Computed values

1. CuCo2La6Ba3 (space group P-31m): r²SCAN ΔHf 0.03 eV atom⁻¹
2. Pt2MoNb5 (space group P-4m2): GAM (remark: doubtful: it includes the strain energy of another functional's geometry) ΔHf -0.24 eV atom⁻¹
3. AlPd6La2 (space group P-3m1): MS-B86bl (remark: doubtful: it includes the strain energy of another functional's geometry) ΔHf -0.86 eV atom⁻¹
4. Ag2ZnSiS2Te2 (space group Fmm2): N12 ΔHf -0.21 eV atom⁻¹